LDA gives SbVSe$_2$Te$_2$ in P2/m, no. 10 an average DOS within approximately ±0.4 eV of the Fermi level of 0.521 states/eV per atom and a largest local magnetic moment (spin contribution) of 0.834 μ_B.

PBE predicts that hexagonal pentatitanium trisilicide has an average DOS within approximately ±0.4 eV of the Fermi level of 0.661 states/eV per atom.

PBE gives the tungsten titanium vanadium oxide WTiV$_2$O$_8$ in P2/m, no. 10 (at 8 GPa) an average DOS within approximately ±0.4 eV of the Fermi level of 0.456 states/eV per atom, a spin polarization around the Fermi energy of 74.33 % and a largest local magnetic moment (spin contribution) of 1.337 μ_B.

PBEsol gives the hafnium zirconium nitride Hf$_5$ZrN$_6$ in C2/m, no. 12 (biaxial ε$_∥$ = -2%, (001) plane) an average DOS within approximately ±0.4 eV of the Fermi level of 0.289 states/eV per atom, an E$_{strained}$ − E$_{unstrained}$ of 14.89 meV atom⁻¹ and a mean in-plane stress (negative in compression) of -10.37 GPa.

PBE gives RhCo6Ni5 in P3m1 (+1.6% uniaxial strain along [0001]) an average DOS within approximately ±0.4 eV of the Fermi level of 1.183 states/eV per atom, a spin polarization around the Fermi energy of -59.80 %, a largest local magnetic moment (spin contribution) of 1.766 μ_B, an E$_{strained}$ − E$_{unstrained}$ of 2.976 meV atom⁻¹ and a longitudinal stress in uniaxial tension (+) or compression (−) of 5.043 GPa.

PBEsol predicts that intermetallic Pt$_2$NiAg$_2$Cu$_7$ in Pmmm, no. 47 (biaxial ε$_∥$ = -2.4%, (001) plane) has an average DOS within approximately ±0.4 eV of the Fermi level of 0.461 states/eV per atom, an E$_{strained}$ − E$_{unstrained}$ of 8.760 meV atom⁻¹ and a mean in-plane stress (negative in compression) of -4.664 GPa.

PBEsol gives pentaniobium trisilicide in P6$_3$/mcm, no. 193 (at 8 GPa) an average DOS within approximately ±0.4 eV of the Fermi level of 0.680 states/eV per atom.

r²SCAN predicts that the rhodium platinum boride Rh$_5$PtB$_6$ in R32, no. 155 (biaxial ε$_∥$ = +1%, (0001) plane) has an average DOS within approximately ±0.4 eV of the Fermi level of 0.221 states/eV per atom.

PBEsol predicts that the hafnium manganese iron germanide HfMn$_3$Fe$_3$Ge$_6$ in P2, no. 3 (+2% axial strain along [100] at fixed cross-section) has an average DOS within approximately ±0.4 eV of the Fermi level of 0.710 states/eV per atom, a spin polarization around the Fermi energy of -26.09 %, a largest local magnetic moment (spin contribution) of 1.942 μ_B, an E$_{strained}$ − E$_{unstrained}$ of 4.958 meV atom⁻¹ and a longitudinal stress in uniaxial tension (+) or compression (−) of 5.899 GPa.

GFN1-xTB (tight binding) gives AlB$_5$N$_3$P$_3$ in Amm2, no. 38 (at 6 GPa) an average DOS within approximately ±0.4 eV of the Fermi level of 0.234 states/eV per atom.

revPBE gives hexagonal Mg$_2$Ni in P6$_2$22, no. 180 (biaxial ε$_∥$ = +1.2%, (10$\bar{1}$0) plane) an average DOS within approximately ±0.4 eV of the Fermi level of 0.526 states/eV per atom.

GFN1-xTB (tight binding) predicts that TaMo$_3$S$_4$Se$_4$ in P3m1, no. 156 (biaxial ε$_∥$ = -2%, (0001) plane) (remark: doubtful: it relaxed to a cell whose proportions differ from the given one's by over 8%) has an average DOS within approximately ±0.4 eV of the Fermi level of 0.274 states/eV per atom, an E$_{strained}$ − E$_{unstrained}$ of 8.305 meV atom⁻¹ and a mean in-plane stress (negative in compression) of -3.642 GPa.

r²SCAN predicts that HfZrTi4N6 in C2/m (+0.8% uniaxial strain along [001]) has an average DOS within approximately ±0.4 eV of the Fermi level of 0.373 states/eV per atom, an E$_{strained}$ − E$_{unstrained}$ of 0.832 meV atom⁻¹ and a longitudinal stress in uniaxial tension (+) or compression (−) of 3.249 GPa.

r²SCAN predicts that the tantalum ruthenium oxide TaRuO$_4$ in P2$_1$/c, no. 14 (remark: doubtful) has an average DOS within approximately ±0.4 eV of the Fermi level of 0.331 states/eV per atom and a spin polarization around the Fermi energy of -83.59 %.

LDA gives the tungsten aluminum carbide W$_4$AlC$_3$ in P6$_3$/mmc, no. 194 an average DOS within approximately ±0.4 eV of the Fermi level of 0.566 states/eV per atom.

rev-vdW-DF2 gives intermetallic LuCu$_4$Al$_8$ in I4/mmm, no. 139 an average DOS within approximately ±0.4 eV of the Fermi level of 0.271 states/eV per atom.

PBEsol predicts that ordered Sn$_{0.25}$Ge$_{1.75}$Pb in P3m1, no. 156 has an average DOS within approximately ±0.4 eV of the Fermi level of 0.248 states/eV per atom.

PBE gives Cu3ZnF8 in Cmmm an average DOS within approximately ±0.4 eV of the Fermi level of 0.426 states/eV per atom, a spin polarization around the Fermi energy of -86.56 % and a largest local magnetic moment (spin contribution) of 0.719 μ_B.

PBE gives CrNbSe2O10 in P4 an average DOS within approximately ±0.4 eV of the Fermi level of 0.268 states/eV per atom, a spin polarization around the Fermi energy of 16.89 % and a largest local magnetic moment (spin contribution) of 1.807 μ_B.

LDA gives AlB$_5$As$_6$ in Amm2, no. 38 (at 2 GPa) (remark: doubtful) an average DOS within approximately ±0.4 eV of the Fermi level of 0.093 states/eV per atom.

r2SCAN+D3(BJ) gives W3MoS4Te4 in Pm an average DOS within approximately ±0.4 eV of the Fermi level of 0.275 states/eV per atom.

PBE predicts that ScCuMn2S4 in P4/mmm has an average DOS within approximately ±0.4 eV of the Fermi level of 0.540 states/eV per atom, a spin polarization around the Fermi energy of 26.52 % and a largest local magnetic moment (spin contribution) of 1.295 μ_B.

vdW-DF-C09 predicts that Ti$_7$C$_3$N$_4$ in R3m, no. 160 (biaxial ε$_∥$ = +1.5%, (11$\bar{2}$0) plane) has an average DOS within approximately ±0.4 eV of the Fermi level of 0.326 states/eV per atom.

rSCAN predicts that TaNb$_5$AsP$_5$ in Cm, no. 8 (+0.75% [001]/[010] shear strain) has an average DOS within approximately ±0.4 eV of the Fermi level of 0.225 states/eV per atom.